Computed values

According to r²SCAN, the Cu(111)/bcc Ta(110) CSL heterointerface containing Mn (area per solute 0.78 nm², surface cell ratio 14:10, relative rotation 10.2°, residual Ta strain 3.1% / -2.7%) (remark: not checked against measurements; an idealized interface, with no sites tried inside the Ta; the conductor would break within itself first) has a solute free-surface segregation energy, Cu fracture surface vs bulk Cu substitutional site (negative if favourable) of -0.11 eV.